GW (G₀W₀@PBE) predicts that ordered Si$_{0.25}$Ge$_{0.75}$O$_2$ [Immm, #71] (-3% biaxial strain in the (001) plane) has a theoretical smallest valence-to-conduction band gap at the same k-point of 5.052 eV.